Calculated properties

MgYCuP2 (space group P3m1) was studied in HSE06, where its calculated largest energy gap near the Fermi level equals 0.881 eV and its calculated occupied-unoccupied gap equals 0.881 eV.
Within HSE06, the Cl_i× defect in ordered Rb0.5Li0.5Cl (space group P4/nmm, no. 129) (32-atom cell) is found to have a calculated largest energy gap near the Fermi level of 3.959 eV, a calculated occupied-unoccupied gap of 1.902 eV, a total spin magnetic moment of the cell of 1 μB and a largest on-site spin moment of 0.543 μB.
Within HISS, the Vac_C× defect in NaBa4CuC2O10 (space group I-42m, no. 121) (36-atom cell) is found to have a calculated largest energy gap near the Fermi level of 3.063 eV and a calculated occupied-unoccupied gap of 3.063 eV.
The Ru_V defect (site 3 of 4) in SrV4O10 (space group P-1, no. 2) (1 in 8) was studied in r²SCANh (remark: doubtful), where its calculated largest energy gap near the Fermi level equals 1.839 eV.